DFT results

Calculations on gaseous Sc(OH)(OEt)2 (name: diethoxo(hydroxo)scandium) with ωB97X-D3(BJ) yield a shortest distance from the central scandium atom to a ligand oxygen atom of 1.872 Å, a longest Sc–O distance from the central atom to a ligand of 1.886 Å, a smallest ∠(O–Sc–O) of 118 deg and a maximum bond angle θ(O-Sc-O) of 121 deg.